When Sc2HfInC [P4/mmm] is calculated with hybrid DFT (HSE06), the calculated energy band gap is 0.00 eV.
We ran MACE-MPA-0 (machine-learned potential) on SrAuSi [P63/mmc] and found that its single-crystal elastic constant C44 is 29.02 GPa, its ν (Hill average) is 0.270, its longitudinal acoustic velocity (polycrystalline average) is 3.640 km s⁻¹, its isotropic aggregate V_S is 2.044 km s⁻¹ and its θ_D from the mean sound velocity is 232.3 K.